Calculated properties

Zn-doped AlAs (F-43m, 6.8×10²⁰ cm⁻³, 3.12% of Al sites substituted), periodically doped with neutral impurities, r2SCAN cell parameters from before doping, excluding SOC by HSE06 on r2SCAN geometries (remark: not checked against measurements) -> band velocity relative to the undoped band's (corrected for the array's band folding, at the Fermi surface) 1.01, spectral weight kept by the unfolded band (at the Fermi surface) 86 %, share of the band on Zn (at the Fermi surface) 3.4 %, share of the band on the replaced atom before doping (at the Fermi surface) 0.5 %
gaseous SnCl2I2, name: dichlorodiiodotin by binary-encounter-Bethe (BEB) theory on G0W0 levels//ωB97X-D3(BJ) (remark: this method missed its lab check) -> peak total electron-impact ionization cross section 20.8 Å²
conversion of S(O)2(OH)(OOH) and SiH2(GeH3)2 to H2SO4 and SiH(OH)(GeH3)2 in an aqueous medium, 1 M undissociated species in pure water, implicit solvent only by r2SCAN-D4/SMD//B3LYP-D4 (remark: checked against only a few measurements) -> Gibbs energy of reaction at 25 °C -412.7 kJ/mol
4H-silicon carbide (space group P63mc, No. 186), pair made of S replacing C and B replacing Si, 4H polytype, charge 0, C3v symmetry, atom: the defect's B, with 3 C and 1 S as neighbours by r²SCAN -> single-atom (Einstein) wavenumber (stiffest axis, with all other atoms held) 682 cm-1, single-atom (Einstein) wavenumber (middle axis, with all other atoms held) 676 cm-1, single-atom (Einstein) wavenumber (softest axis, with all other atoms held) 551 cm-1